Simulation summary

Calculations on P at the Σ9 (221)[1-10] symmetric tilt grain boundary in bcc Mo (one solute atom per 0.89 nm²) with r²SCAN (remark: this method missed its lab check) yield a segregation energy at the most stable site, relative to a substitutional site in bulk Mo (negative = favorable segregation) of -2.27 eV.